Simulation summary

Crystal & System & Theory & Remark & Result \\
\hline
a-InGaZnO4 obtained at a quenching rate of 3 K ps⁻¹ & O atom (bonded to 2 In, 1 Ga and 1 Zn at 1.87 to 2.34 Å), melt-quench model no. 8, without defects & HSE06 on r2SCAN geometries & such values missed their lab check; a learned potential made the glass & ¹⁷O quadrupolar coupling constant C_Q 2.33 MHz \\
amorphous SiO2 with a free OH density of 1.4 nm⁻² & etch step (*O)3SiF + HF(g) + H2O(g) → (*O)2SiF2 + *OH + H2O(g) (HF breaking the Si-O back bond, with H2O as the proton's relay), Si center, neighbors before reaction F (1.58 Å), O (1.62 Å), O (1.64 Å) and O (1.66 Å), scission of the 1.66 Å bond, 1.45 nm² cell & r2SCAN+rVV10 & one patch of a glass that a learned potential made; one site of one small amorphous model; the surface is metastable, as it has a lower form; charges from the smooth valence density & transition-state Bader charge q of the reacting silicon atom 3.25 e; transition-state Bader charge q of the reacting fluorine atom -0.81 e \\